Calculated properties

compound	space group	system	method	remark	result	experiment
CsFLaN	No. 160	-	CHGNet 0.3.0 (machine-learned potential)	-	volume 23.0 Å³ per atom	-
PbSiCSn	P3m1	-	PBE	-	volume 22.6 Å³ per atom	-
lead ferrotantalate	No. 225	-	r2SCAN	-	calculated band gap 1.26 eV	-
titanium mononitride	-	constrained to the ZrN lattice	PET-MAD-S 1.6 (machine-learned potential)	-	bulk modulus 89 GPa	unstrained TiN (cubic, Fm-3m): bulk modulus = 325 GPa
Mg4SSeTe2	P3m1	-	LDA	-	calculated band gap 1.68 eV	-
Co2TaTi	No. 123	sheared by +3.6% between the [001] and [110] axes	LDA	-	calculated band gap 0.00 eV	-
C6Si5Sn	No. 8	(001) in-plane biaxial strain of -2.4%	r2SCAN	-	mean electron effective mass 0.37 electron masses	-
ordered Hf0.5Ti0.5SSe	No. 5	constrained to the HfSnS2Se2 lattice	PET-OMat-S (machine-learned potential)	-	lowest optical phonon at the zone centre (negative if imaginary) 40.16 cm⁻¹	-
GeSi5	Imm2	at 2 GPa	r2SCAN	-	calculated band gap 0.73 eV	-
Fe9Pt2Pd	P4/mmm	+1.5% biaxial strain in the (100) plane	EAM (force field)	-	volume 12.2 Å³ per atom	-
NbO6Zr2	No. 139	-	PBE	-	volume 10.9 Å³ per atom	-
GeSiTi	No. 22	-	PBEsol	-	density of states within about 0.2 eV of the Fermi level 0.365 states/eV per atom	-
RhW	No. 187	-	vdW-DF-C09	-	formation energy -0.08 eV per atom	-
orthorhombic perovskite barium titanium oxide	-	(001) in-plane biaxial strain of -1%	rigid-ion Morse (force field)	doubtful	energy relative to the unstrained cell 2.846 meV/atom; mean in-plane stress, positive in tension -3.624 GPa	-
CoFePtTi	No. 99	-	PBE	-	net magnetic moment 0.84 μB per atom	-
Pb4Se3Te	Imm2	-	LDA	-	calculated smallest direct gap 0.754 eV	-